trigonal ScCu₂GaO₄ in P3̄m1, no. 164; GW (G0W0 from PBE); calculated energy band gap 1.99 eV
CdSn5O6, sheet, on the lattice of MgSn5O6; HSE06@PBE; calculated energy band gap 2.31 eV
monoclinic CdHg₅S₆ in Pm, no. 6; DFT-PBEsol; calculated energy band gap 0.00 eV
trigonal ordered MoSe₀.₅Te₁.₅ in P3m1, no. 156, uniaxially strained by +2% along [112̄0]; HSE06@PBE; calculated energy band gap 0.83 eV
BaSrHf2O6 in P4/mmm; GW (G0W0 from PBE); calculated energy band gap 5.19 eV
trigonal ordered Cd₀.₅Zn₀.₅S₀.₇₅Se₀.₂₅ in P3m1, no. 156, (0001) biaxial strain, ε = +3%; DFT-PBEsol; calculated energy band gap 0.83 eV
rhombohedral ZrNb₅C₆ in R32, no. 155, P = 3 GPa; DFT-PBE; calculated energy band gap 0.00 eV
rutile TiO2 in P42/mnm, +4.5% shear strain between [001] and [100]; DFT-r2SCAN; calculated energy band gap 2.15 eV; vs lab value: unstrained TiO2 (rutile, P42/mnm): band gap = 3.0 eV (direct)
rocksalt lithium hydride; HSE03; calculated energy band gap 3.77 eV
rhombohedral ordered LiTa₀.₅Nb₀.₅O₃ in R3, no. 146, +3% biaxial (0001) strain at constant perpendicular cell length; HSE06@PBE; calculated energy band gap 5.94 eV
tetragonal Sr₂HfSnO₆ in I4/m, no. 87; DFT-HSE06; calculated energy band gap 5.95 eV
monoclinic Ti₃PtSi₄ in Pm, no. 6, (001) biaxial strain, ε = -1.6%; DFT-PBEsol; calculated energy band gap 0.00 eV
Cd6S3Se2Te in P3m1; HSE03; calculated energy band gap 0.48 eV
trigonal ordered SnSSe₀.₅Te₀.₅ in P3m1, no. 156, lattice fixed to that of Mo₂S₂SeTe; DFT-HSE06; calculated energy band gap 0.00 eV
tetragonal Na₂Ba₂H₃F₃ in P4̄m2, no. 115, P = 12 GPa; HSE06@PBE; calculated energy band gap 4.84 eV
monoclinic GaAl₂BN₄ in Pm, no. 6; PBE0; calculated energy band gap 5.61 eV